{"compound": "wurtzite AlN", "system": "Cd(Al) center, charge +1, spin 1, about C1 symmetry, nucleus: N with 3 Al at 1.85 to 1.90 Å and 1 Cd at 2.11 Å, 3.47 Å from the atom with the most spin", "method": "r2SCAN on HSE06 geometries", "remark": "in a test radical the isotropic part was over 25% off the all-electron value", "¹⁴N isotropic hyperfine coupling constant [MHz]": 6.74, "nitrogen-14 anisotropic hyperfine parameter (A∥ − a)/2 [MHz]": 6.11}